Computed values

RbSO2F (No. 11) was studied in HSE, where its computed smallest valence-to-conduction band separation at the same k-point equals 5.72 eV.